DFT results

With r2SCAN+rVV10, we obtain for monoclinic Ag8Cd3ZrGe4Te12Se4 (Cm) a density of 5.86 g cm⁻³, an energy above the lowest-energy combination of other phases of 104 meV/atom, an E_coh per atom of 3.09 eV atom⁻¹ and a N(EF) of 0.20 per eV per atom.
With DFT (r2SCAN), we obtain for triclinic Cu13Si2 (P-1) a density of 8.46 g cm⁻³, an energy above the lowest-energy combination of other phases of 28 meV/atom, an E_coh per atom of 4.02 eV atom⁻¹ and a N(EF) of 0.27 per eV per atom.
Calculations on tetragonal Ta4MoC4 (I4/m) with DFT (r2SCAN) yield a density of 13.46 g cm⁻³, an energy above the lowest-energy combination of other phases of -10 meV/atom, an E_coh per atom of 8.17 eV atom⁻¹ and a N(EF) of 0.24 per eV per atom.
With DFT (r2SCAN), we obtain for orthorhombic CaMoN2 (Pnma) (no spin) a density of 5.66 g cm⁻³, an E_coh per atom of 5.27 eV atom⁻¹ and a N(EF) of 0.227 per eV per atom.
Calculations on monoclinic NiCoV4O12 (C2) with r2SCAN+U yield a density of 3.58 g cm⁻³ and an energy above the lowest-energy combination of other phases of -1 meV/atom.
Calculations on ZrMoC2 (P63/mmc) with DFT (r2SCAN) yield a density of 7.67 g cm⁻³, an E_coh per atom of 7.22 eV atom⁻¹ and a N(EF) of 0.03 per eV per atom.
Calculations on orthorhombic Hf3PbN (Cmcm) with DFT (r2SCAN) yield a density of 13.57 g cm⁻³, an energy above the lowest-energy combination of other phases of 11 meV/atom, an E_coh per atom of 6.20 eV atom⁻¹ and a N(EF) of 0.37 per eV per atom.
Calculations on trigonal Ca7MgTa32O88 (P312) with DFT (r2SCAN) yield a density of 7.59 g cm⁻³, an energy above the lowest-energy combination of other phases of 7 meV/atom and an E_coh per atom of 7.27 eV atom⁻¹.
With DFT (r2SCAN), we obtain for monoclinic Zr2Ni4Zn3 (C2/m) a density of 8.21 g cm⁻³, an energy above the lowest-energy combination of other phases of 22 meV/atom, an E_coh per atom of 4.21 eV atom⁻¹ and a N(EF) of 0.60 per eV per atom.
With r2SCAN+rVV10, we obtain for monoclinic Mn3(PO4)2 (P21/c) a density of 3.77 g cm⁻³, an energy above the lowest-energy combination of other phases of -14 meV/atom and an E_coh per atom of 5.44 eV atom⁻¹. Measurements on Mn3(PO4)2 (phase not stated) find a density of 3.798 g/cm³ (X-ray cell).
With DFT (r2SCAN), we obtain for orthorhombic WNiB (Pnma) a density of 13.72 g cm⁻³, an energy above the lowest-energy combination of other phases of 14 meV/atom, an E_coh per atom of 6.64 eV atom⁻¹ and a N(EF) of 0.55 per eV per atom.
With DFT (r2SCAN), we obtain for orthorhombic Ag2GeSeS2 (Cmc21) a density of 5.07 g cm⁻³, an energy above the lowest-energy combination of other phases of 9 meV/atom and an E_coh per atom of 3.29 eV atom⁻¹.
With DFT (r2SCAN), we obtain for trigonal MgPt2Ga2 (P-3m1) a density of 10.91 g cm⁻³, an energy above the lowest-energy combination of other phases of 8 meV/atom, an E_coh per atom of 4.49 eV atom⁻¹ and a N(EF) of 0.31 per eV per atom.
Calculations on monoclinic Ba2Y2Zn8O13 (Cm) with DFT (r2SCAN) yield a density of 5.52 g cm⁻³, an energy above the lowest-energy combination of other phases of 45 meV/atom and an E_coh per atom of 4.66 eV atom⁻¹.
Calculations on triclinic Fe4Ni3 (P-1) with DFT (r2SCAN) yield a density of 8.39 g cm⁻³, an energy above the lowest-energy combination of other phases of 29 meV/atom, an E_coh per atom of 4.72 eV atom⁻¹ and a N(EF) of 0.69 per eV per atom.
Calculations on pyrochlore Nd2Sn2O7 with DFT (r2SCAN) yield a density of 7.08 g cm⁻³ and an energy above the lowest-energy combination of other phases of -123 meV/atom.
With vdW-DF-cx, we obtain for trigonal Ta2CTe2 (P-3m1) a density of 10.88 g cm⁻³, an energy above the lowest-energy combination of other phases of -17 meV/atom and a N(EF) of 0.16 per eV per atom.
With r2SCAN+rVV10, we obtain for orthorhombic DyGa (Cmcm) a density of 8.27 g cm⁻³, an energy above the lowest-energy combination of other phases of -38 meV/atom and a N(EF) of 0.55 per eV per atom.
Calculations on monoclinic ScSe2 (C2/m) with DFT (r2SCAN) yield a density of 4.85 g cm⁻³, an energy above the lowest-energy combination of other phases of 97 meV/atom and an E_coh per atom of 4.57 eV atom⁻¹.
Calculations on orthorhombic Ba24RuV7O40 (Imm2) with DFT (r2SCAN) yield a density of 5.75 g cm⁻³, an energy above the lowest-energy combination of other phases of 61 meV/atom, an E_coh per atom of 5.67 eV atom⁻¹ and a N(EF) of 0.22 per eV per atom.
Calculations on SrPtIn4 (Cmcm) with r2SCAN+rVV10 yield a density of 8.50 g cm⁻³, an energy above the lowest-energy combination of other phases of -9 meV/atom, an E_coh per atom of 3.72 eV atom⁻¹ and a N(EF) of 0.32 per eV per atom.
Calculations on orthorhombic BaBe2Si2O7 (Pmn21) with DFT (r2SCAN) yield a density of 4.01 g cm⁻³, an energy above the lowest-energy combination of other phases of -39 meV/atom and an E_coh per atom of 6.40 eV atom⁻¹. As measured, BaBe2Si2O7 (barylite, orthorhombic) has a density of 4.07 g/cm³.
Calculations on Chevrel-phase PbMo6S8 with DFT (r2SCAN) yield a density of 5.99 g cm⁻³, an energy above the lowest-energy combination of other phases of -14 meV/atom, an E_coh per atom of 4.81 eV atom⁻¹ and a N(EF) of 0.54 per eV per atom. In the lab, PbMo6S8 (R-3) shows a density of 6.18 g/cm³ (Chevrel).
Calculations on Pd5Pt5In2 (C2/m) with DFT (r2SCAN) yield a density of 15.30 g cm⁻³, an energy above the lowest-energy combination of other phases of 21 meV/atom, an E_coh per atom of 4.80 eV atom⁻¹ and a N(EF) of 0.84 per eV per atom.
Calculations on tetragonal LaMg4Pd2 (P42/mnm) with DFT (r2SCAN) yield a density of 4.99 g cm⁻³, an energy above the lowest-energy combination of other phases of 7 meV/atom, an E_coh per atom of 3.24 eV atom⁻¹ and a N(EF) of 0.50 per eV per atom.
Calculations on orthorhombic K2RuO4 (Pnma) with DFT (r2SCAN) yield a density of 3.22 g cm⁻³, an energy above the lowest-energy combination of other phases of 33 meV/atom and an E_coh per atom of 4.24 eV atom⁻¹.
Calculations on orthorhombic Zn2GeAs4 (Pnma) with DFT (r2SCAN) yield a density of 5.50 g cm⁻³, an energy above the lowest-energy combination of other phases of 59 meV/atom and an E_coh per atom of 2.78 eV atom⁻¹.
With DFT (r2SCAN), we obtain for Rh16W7SeO48 (Fmmm) a density of 8.13 g cm⁻³, an energy above the lowest-energy combination of other phases of 34 meV/atom and an E_coh per atom of 5.32 eV atom⁻¹.
Calculations on hexagonal Ta2Ni3Ge (P63/mmc) with DFT (r2SCAN) yield a density of 12.80 g cm⁻³, an energy above the lowest-energy combination of other phases of 27 meV/atom, an E_coh per atom of 5.99 eV atom⁻¹ and a N(EF) of 0.51 per eV per atom.
With HSEsol, we obtain for monoclinic Sc7In8HfSe16 (C2/m) a density of 5.60 g cm⁻³ and an energy above the lowest-energy combination of other phases of 67 meV/atom.
With r2SCAN+rVV10, we obtain for cubic Y3AlO (Pm-3m) a density of 4.93 g cm⁻³, an energy above the lowest-energy combination of other phases of -3 meV/atom, an E_coh per atom of 5.44 eV atom⁻¹ and a N(EF) of 0.56 per eV per atom.
Calculations on tetragonal Ga4GeSb2Te (I-42m) with DFT (r2SCAN) yield a density of 5.42 g cm⁻³, an energy above the lowest-energy combination of other phases of 5 meV/atom and an E_coh per atom of 3.06 eV atom⁻¹.